We ran r²SCAN+U+rVV10 on Cu₂TaO₄ [P1̄] and found that its volume is 11.3 Å^3/atom.